r2SCAN gives a (10-11) slab of rhombohedral Sc2Co3Ir in No. 166 (outermost layer Sc, subsurface Co2Ir) an electron work function of 2.58 eV.